{"compound": "m-ZrO2", "system": "pair made of Zr-site Ga and Zr-site Ta", "method": "DFT-r2SCAN", "remark": "some electrons of Ga_Zr–Ta_Zr(-3) may be the host's own", "(−/3−) defect level above the top of the valence band [eV]": 4.47}
{"compound": "LuHCl", "space_group": "R-3m", "system": "Cl and H on each other's sites, charge: 0", "method": "r²SCAN+rVV10", "close anti-site pair energy [eV]": 4.06}
{"compound": "MgCa2BaSi2O8", "space_group": "P-3, trigonal", "system": "Si-site Al, in the growth regime where the defect forms most readily", "method": "r²SCAN with HSE06 band edges", "formation energy with the Fermi level at midgap [eV]": -0.26}
{"compound": "In2Sr4N", "space_group": "I4_1/amd, tetragonal", "system": "(103) facet, terminated by 2 Sr over In", "method": "DFT-r2SCAN", "surface energy γ [J/m2]": 0.66}
{"compound": "Zr3La4O12", "space_group": "P-1, triclinic", "system": "(010) facet, terminated by O over ZrO, from the bulk band edges", "method": "DFT-HSE06", "valence band maximum below the vacuum level [eV]": 7.04}
{"compound": "SiO2", "space_group": "I-42d, tetragonal", "system": "Si-site P", "method": "r²SCAN with HSE06 band edges", "remark": "further charges may be stable", "FWHM at room temperature of the luminescence from hole capture by a centre of charge -1 [eV]": 0.97}
{"compound": "chalcopyrite InCuSe2", "space_group": "I-42d, tetragonal", "system": "H interstitial defect, in the growth regime where the defect forms most readily", "method": "r²SCAN with HSE06 band edges", "formation energy E_f of the defect with charge +1 for a Fermi level at the top of the valence band [eV]": 1.09, "formation energy E_f of the defect with charge 0 for a Fermi level at the top of the valence band [eV]": 1.84, "formation energy E_f of the defect with charge -1 for a Fermi level at the top of the valence band [eV]": 2.81}
{"compound": "TiCaGeO5", "space_group": "C2/c, monoclinic", "system": "(110) facet, terminated by O over CaGeO", "method": "DFT-r2SCAN", "offset of occupied surface levels above the VB edge [eV]": 0.71, "tensile surface stress τ averaged over in-plane directions [N/m]": 1.7}
{"compound": "MgNH", "space_group": "P6/m", "system": "N vacancy, site 6j at 0.14 0.63 0", "method": "DD-RSH-CAM", "remark": "further charges may be stable", "(+/0) defect level above the top of the valence band [eV]": 5.14, "donor ionization energy (+/0) [eV]": 0.12}
{"compound": "Al5Mo", "space_group": "P6_322, hexagonal", "system": "(0001) facet, terminated by 3 Al over MoAl2", "method": "DFT-r2SCAN", "work function [eV]": 4.31}
{"compound": "Sc2O3", "space_group": "Ia-3", "system": "C migration by the vacancy mechanism, bixbyite, on O's site, paired with a vacancy of O, charge 0", "method": "DFT-r2SCAN", "3D migration barrier [eV]": 2.47, "energy of the highest-lying transition state in which the impurity atom moves [eV]": 2.34}
{"compound": "B3 ZnO", "system": "Zn-site Cr", "method": "r²SCAN with HSE06 band edges", "remark": "further charges may be stable", "(2+/+) defect level above the top of the valence band [eV]": 1.73, "(2+/+) defect level below the bottom of the conduction band [eV]": 0.67}
{"compound": "SrSn", "space_group": "Cmcm", "system": "(001) surface, ending in SrSn over SrSn", "method": "DFT-r2SCAN", "perpendicular relaxation of the outermost strontium atoms away from the slab's central plane [Å]": 0.21, "perpendicular relaxation of the outermost tin atoms away from the slab's central plane [Å]": 0.16}
{"compound": "pyrite-type SiN2", "system": "(100) facet, terminated by N over Si", "method": "DFT-r2SCAN", "offset of occupied surface levels above the VB edge [eV]": 0.70, "depth of empty surface states below the conduction band minimum [eV]": 1.16, "tensile surface stress τ averaged over in-plane directions [N/m]": 4.7}
{"compound": "zinc-blende GaN", "space_group": "F-43m, cubic", "system": "electron trapped by its own lattice distortion", "method": "DFT-r2SCAN", "remark": "no self-trapped carrier was found", "self-trapping energy [eV]": 0.00}
{"compound": "HfS2", "space_group": "R-3m, rhombohedral", "system": "S-site P", "method": "r²SCAN+rVV10 with HSE06 band edges", "acceptor ionization energy (0/−) [eV]": 0.70, "(0/−) defect level below the bottom of the conduction band [eV]": 1.08}
{"compound": "Be13Sr", "space_group": "Fm-3c, cubic", "system": "(111) facet, terminated by a half layer of Be over 3 Be", "method": "DFT-r2SCAN", "surface energy γ [J/m2]": 2.21}
{"compound": "In2Rh2Ca", "space_group": "P4/mbm, tetragonal", "system": "(201) facet, terminated by Rh over In", "method": "DFT-r2SCAN", "work function [eV]": 3.41}
{"compound": "orthorhombic CaZrO3", "space_group": "Pnma", "system": "interstitial O", "method": "r²SCAN with HSE06 band edges", "number of unpaired electrons in the +3 charge state": 1, "number of unpaired electrons in the +2 charge state": 0.00, "number of unpaired electrons in the +1 charge state": 1, "number of unpaired electrons in the 0 charge state": 0.00, "number of unpaired electrons in the -2 charge state": 0.00}
{"compound": "MnOHCl", "space_group": "Pnma, orthorhombic", "system": "(001) facet, terminated by H over Cl", "method": "r²SCAN+U+rVV10", "perpendicular relaxation of the outermost hydrogen atoms away from the slab's central plane [Å]": -0.01}
{"compound": "SnTiO3", "space_group": "P2_1/m, monoclinic", "system": "native Sn interstitial", "method": "r²SCAN+rVV10 with HSE06 band edges", "remark": "further charges may be stable", "emission FWHM at room temperature for electron capture in charge state +4 [eV]": 0.43}
{"compound": "trigonal Y2O2S", "system": "(01-11) facet, terminated by O over Y", "method": "DFT-r2SCAN", "surface energy γ [J/m2]": 0.81}
{"compound": "Y2OS2", "space_group": "P2_1/c, monoclinic", "system": "O-on-S antisite, 4e site (0.18, 0.63, 0.58)", "method": "r²SCAN with HSE06 band edges", "emission FWHM at room temperature for electron capture in charge state +1 [eV]": 0.47}
{"compound": "VCr2S4", "space_group": "C2/m, monoclinic", "system": "(20-1) facet, terminated by S over Cr", "method": "DFT-r2SCAN", "tensile surface stress τ averaged over in-plane directions [N/m]": 0.8}